{"formula": "NbOsAs", "sg": "F-43m", "xc": "HSE06", "remark": "without LO-TO splitting", "ω_max(Γ) [cm⁻¹]": 225}
{"formula": "CaMg3Se4", "sg": "Cm", "case": "uniaxially strained by -1.2% along [010]", "xc": "r2SCAN", "distance from magnesium to the furthest atom in its first coordination sphere [angstrom]": 2.659, "mean transverse strain ε_trans [%]": 0.427}
{"formula": "La4Se3S", "sg": "Pm-3m", "case": "on the lattice of Y4Se3S", "xc": "r2SCAN", "calculated energy gap [eV]": 0.00}
{"formula": "SrCuAgSiSSe3", "sg": "P1", "xc": "r2SCAN", "harmonic average of the effective mass of holes over crystal directions [m_0]": 0.616}